Calculated properties

Crystal, Space group, Case, Theory, Remark, Result
Nb₄CoNi₇, No. 164, -, PET-OMat-S (machine-learned potential), -, S-wave velocity of the polycrystalline material 2.991 km/s; θ_D^el 424.3 K
SiTe, No. 164, "free-standing 2D crystal, 1L nanosheet", HSE03+SOC, doubtful, theoretical E_g (direct) 0.287 eV
Sc₂Ga₂GeO₈, No. 12, "V_Sc[0], periodic cell with 26 atoms", M08-HX, "doubtful: the moment doesn't fit the electron count, so bands are partly filled on this k-mesh", theoretical widest DOS gap near the Fermi level E_F 2.238 eV; theoretical E_gap (HOMO-LUMO) 0.000 eV; net spin magnetisation per cell 2 Bohr magnetons; maximum local spin moment 0.728 Bohr magnetons
Y₂Rh₂Zn, No. 71, "Al_Zn, 16.7% Al-doped", r2SCAN+D3(BJ)-ATM, -, DOS near E_F (about ±0.4 eV) 0.487 states/eV per atom
ZrCu₃, No. 194, "(0001) slab, 6.3 Å thick film", hybrid DFT (HSE06), -, theoretical VBM–CBM gap 0.00 eV
Sn₃Te, No. 123, "(110) slab, 6.1 Å thick film", hybrid DFT (HSE06), -, work function φ 4.58 eV
FeCoSi, No. 62, -, DFT-PBEsol, -, DOS near E_F (about ±0.4 eV) 1.123 states/eV per atom; spin polarization P close to the Fermi level -29.26 %; maximum local spin moment 1.510 Bohr magnetons
TiTaRu₂Al₄, No. 99, -, vdW-DF, -, theoretical VBM–CBM gap 0.00 eV
NbTi₂SiC₄, No. 156, "(11-20) slab, 8.1 Å thick film", rMS-RPBEl, -, DOS near E_F (about ±0.2 eV) 0.318 states/eV per atom
TaMnRuGa, F-43m, "neutral Ta vacancy, 32-atom cell, from the pure elements", SevenNet-0 (machine-learned potential), -, formation energy E_f 2.22 eV
Hf₂Bi₃Sb₃, No. 8, -, hybrid DFT (HSE06), -, DOS near E_F (about ±0.4 eV) 0.398 states/eV per atom; G_Hill 40.88 GPa; E_VRH 103.5 GPa; frequency of the highest optical mode at Γ in the computed cell 158.7 cm^-1; Poisson's ratio (Voigt–Reuss–Hill average) 0.266; v_L (polycrystal) 3.452 km/s
Ni₉Ga₃BC₂, No. 164, -, hybrid DFT (HSE06), -, volume per atom 10.6 Å^3/atom